Computed values

formula; symmetry; system; theory; remark; result
ordered Hf₀.₅Zr₀.₅O₂; Pc; Al incorporated on the Zr sublattice adjacent to Si incorporated on the Hf sublattice, polar orthorhombic phase, Hf and Zr in alternate (001) planes, charge 0, spin 1/2, about C1 symmetry, nucleus: Hf with 7 O at 2.09 to 2.25 Å, 3.66 Å from the atom with the most spin; HSE06 hybrid DFT; a lower, rearranged state exists; "net unpaired spin inside the atomic Voronoi polyhedron -0.001 electrons; integrated d spin density inside the atomic PAW sphere -0.001 electrons"
tetragonal SrTiO₃; I4/mcm; Os incorporated on the Ti sublattice, charge +3, spin 1/2, about C1 symmetry, nucleus: Ti with 6 O at 1.86 to 2.11 Å, 4.0 Å from the atom with the most spin, mean of 2 alike; r2SCAN on HSE06 geometries; some of the distortion may be the host's own; net unpaired spin inside the atomic Voronoi polyhedron 0.002 electrons
4H-SiC; -; Be incorporated on the Si sublattice adjacent to P incorporated on the C sublattice, 4H polytype, charge 0, spin 1/2, on the hexagonal site of Si and the quasi-cubic site of C, about C1 symmetry, nucleus: P with 1 Be at 2.12 Å and 3 Si at 2.16 to 2.17 Å, part of the defect and with the most spin; DD-PBE0 on HSE06 geometries; -; net unpaired spin inside the atomic Voronoi polyhedron 0.231 electrons
α-quartz SiO₂; -; Re incorporated on the Si sublattice, charge +2, spin 1/2, about C2 symmetry, nucleus: Re with 4 O at 1.77 Å, part of the defect and with the most spin; r2SCAN on HSE06 geometries; -; net unpaired spin inside the atomic Voronoi polyhedron 0.637 electrons
tetragonal ZrSiO₄; I4₁/amd; La incorporated on the Zr sublattice, charge 0, spin 1/2, about C1 symmetry, nucleus: Si with 4 O at 1.59 to 1.65 Å, 1.65 Å from the atom with the most spin; HSE06 hybrid DFT; the defect's images may have set the spin's place; "net unpaired spin inside the atomic Voronoi polyhedron -0.008 electrons; s contribution to the site's PAW-sphere spin magnetisation -0.003 electrons; p contribution to the site's PAW-sphere spin magnetisation -0.007 electrons"
diamond-cubic Ge; Fd3̄m; substitutional Al impurity adjacent to a substitutional N impurity, at the measured lattice, charge -1, spin 1/2, about Cs symmetry, nucleus: Ge with 4 Ge at 2.45 Å, 4.05 Å from the atom with the most spin, mean of 2 alike; PBEsol on HSE06 geometries; this charge is never the stable one; net unpaired spin inside the atomic Voronoi polyhedron 0.032 electrons
wurtzite GaN; P63mc; Cd on Ga's site next to In on Ga's site, charge +1, spin 1, about C1 symmetry, nucleus: Ga with 4 N at 1.93 to 1.94 Å, 3.89 Å from the atom with the most spin; r2SCAN on HSE06 geometries; -; net unpaired spin inside the atomic Voronoi polyhedron -0.003 electrons
hexagonal La2O3; P-3m1; N on O's site next to N on O's site, charge +1, spin 1/2, on the O site with 6 La at a mean 2.73 Å and the O site with 4 La at a mean 2.39 Å, about Cs symmetry, nucleus: La with 2 N at 2.34 to 2.70 Å and 5 O at 2.35 to 3.01 Å, 2.7 Å from the atom with the most spin, mean of 2 alike; PBEsol on HSE06 geometries; this charge is never the stable one; net unpaired spin inside the atomic Voronoi polyhedron 0.013 electrons